Simulation summary

rev-vdW-DF2 predicts that Au (Im-3m) has a DOS near EF (about ±0.2 eV) of 0.288 states/eV per atom, a c11 of 148.4 GPa, a c12 of 159.0 GPa and a c44 of 64.78 GPa.
LDA gives Co3NiSiSn (P3m1) (on the lattice of Co3NiSiGe) a DOS near EF (about ±0.2 eV) of 0.844 states/eV per atom.
RPBE gives MoW2Ta (P2/m) (+0.75% (001) biaxial strain) a DOS near EF (about ±0.2 eV) of 0.384 states/eV per atom and a mean Fermi speed of 7.508 10⁵ m/s.
PBE gives gamma′-Fe4C (Pm-3m) (+3% uniaxial strain along [111]) a DOS near EF (about ±0.2 eV) of 1.039 states/eV per atom, a spin polarisation in the vicinity of the Fermi level of -65.36 %, a largest single-site spin moment (m_max) of 3.026 Bohr magnetons, a strain energy per atom of 2.496 meV per atom and a uniaxial stress (+ tensile, − compressive) of 3.109 GPa.